Computed values

We ran PBEsol on r2SCAN geometries on Pd impurity in orthorhombic Mo2C (space group Pbcn) (rich limits set by the pure elements or spontaneous vacancies, ignoring other compounds) (remark: not checked against measurements) and found that its Q_int (equilibrium, Mo-rich, from the most stable site) is 4.65 eV and its Q_int (equilibrium, C-rich, from the most stable site) is 4.95 eV.

When the gas-phase ion-pair formation e⁻ + TiCl3(dmae) → TiCl3⁻ + dmae⁺ (rearranged) + e⁻ (dmae: 2-dimethylaminoethoxo) is calculated with PBE0-D3(BJ)//ωB97X-D3(BJ) (remark: not checked against measurements), the 0 K thermochemical threshold energy is 7.04 eV.

We ran optB88-vdW//rev-vdW-DF2 on the reaction Ru(PhEt)(chd)* + O* → Ru(PhEt)* + cyclo[CH(O)CH2CH2CHCHCH]* on Ru(10-11) (PhEt: ethylbenzene, chd: 1,3-cyclohexadiene) (remark: the same calculation in rev-vdW-DF2 missed its lab check; an adsorbed state has a lower form, perhaps behind a barrier; a lower path, on which other bonds change too, may exist; the path's real top is probably higher; only an estimate, as no saddle converged) and found that its transition-state energy relative to the separately adsorbed reactants is 4.52 eV.

When F on O's site next to interstitial H in HfO2 (space group Pca21) (charge -1, spin 1/2, on the O site with 3 Hf at a mean 2.10 Å, about C1 symmetry, nucleus: Hf with 6 O at 2.10 to 2.41 Å, 1 F at 2.13 Å and 1 H at 2.19 Å, 3.52 Å from the atom with the most spin) is calculated with PBEsol on HSE06 geometries (remark: hardly checked against measurements for such a metal; this charge is never the stable one; the electron may be partly the host's own; the orbital term is left out, and may be large; the isotropic part lacks core polarization), the A_iso(¹⁷⁷Hf) is 71.9 MHz and the ¹⁷⁷Hf anisotropic hyperfine parameter b (A∥ = a + 2b) is 6.92 MHz.